Calculated properties

Ga4ZnMgO8 (No. 216) was studied in GFN1-xTB (tight binding), where its B_0 equals 96 GPa.

Within DFT (PBEsol), the (11-20) face of Y2GdN3 (No. 164) (5.2-Å-thick slab) is found to have a maximum local spin moment of 6.833 Bohr magnetons.